First-principles data

At the LDA level, Cs2N2Te (space group R-3m, no. 166) shows a mh* (harmonic average over directions) of 1.114 mₑ, a G_VRH of 6.77 GPa, a VRH Young's modulus of 17.78 GPa, an elastic modulus C11 of 22.63 GPa and an elastic modulus C12 of 14.30 GPa. At the r2SCAN+D4 level, AgBa2F8La (space group I4/mmm, no. 139) (remark: doubtful) shows a mh* (harmonic average over directions) of 9.022 mₑ.